DFT results

rev-vdW-DF2 predicts that Cu(cyclo[CCHCHCHCH]) adsorbed on Al/Cu-terminated θ-CuAl2(101) has a nearest-neighbour Cu_ads–Al_surf distance of 2.47 angstrom, a shortest bond from adsorbate Cu to surface Cu of 2.61 angstrom, a nearest-neighbour C_ads–Cu_surf distance of 2.02 angstrom, a nearest-neighbour C_ads–Al_surf distance of 2.05 angstrom, a maximum C-C bond length within the adsorbate of 1.49 angstrom and an adsorbate Cu–C bond length of 2.13 angstrom.